hybrid DFT (HSE06) run on monoclinic hafnium oxide in P2_1/c, defect pair of Ca incorporated on the Hf sublattice and Cu at an interstitial site, charge +2, spin 1/2, about C1 symmetry, nucleus: Cu with 4 O at 1.80 to 1.83 Å, 1 Ca at 2.56 Å and 1 Hf at 2.60 Å, part of the defect, 3.86 Å from the atom with the most spin finished: spin-up minus spin-down electron count in the atom's Voronoi cell = -0.001 electrons, Nd↑ − Nd↓ in the atom's PAW sphere = -0.001 electrons